Calculated properties

| formula | symmetry | system | theory | remark | result |
|---|---|---|---|---|---|
| rhombohedral ordered Ga0.6Al0.4As | #160 | - | PET-OMat-S (machine-learned potential) | - | orientation-averaged phonon thermal conductivity at 300 K 28.37 W/m-K; lattice thermal conductivity κ⊥ (normal to c) at 300 K 32.59 W/m-K; c-axis component of the lattice thermal conductivity tensor at 300 K 19.92 W/m-K; direction-averaged lattice contribution to the thermal conductivity at 300 K with every element isotopically pure 28.76 W/m-K |
| orthorhombic MnAlF5 | #71 | +2.4% biaxial strain parallel to (100) | DFT (LDA) | - | net magnetic moment μ 0.71 μB/atom |
| orthorhombic Y2Na2S2TeSe | #38 | - | hybrid DFT (HSE06) | - | hole conductivity effective mass (directional harmonic mean) 0.379 m0; E_mix (ref. YNaSSe and YNaSTe, both Cmmm) 2.833 meV/atom |
| trigonal ordered In0.5Ga0.5Te | #156 | (0001) plane strained biaxially by +2.4%, remaining dimensions unchanged | TASK | - | calculated minimum direct band gap 0.791 eV |
| rhombohedral GaAlS3 | #155 | - | DFT (PBEsol) | - | ΔEf -0.83 eV atom⁻¹ |
| Fr2TlInBr6 | Fm-3m | - | PET-MAD-S 1.6+D3(BJ) (machine-learned potential) | - | ΔEf -1.63 eV atom⁻¹ |
| tetragonal AuSn2In | #123 | - | DFT (PBEsol) | without LO-TO splitting | highest-frequency Γ mode without LO–TO splitting 128 cm⁻¹ |
| CuAgB2S4 | I-4 | +1.2% biaxial strain in the (100) plane | r2SCAN+D4 | - | calculated bandgap energy 2.17 eV |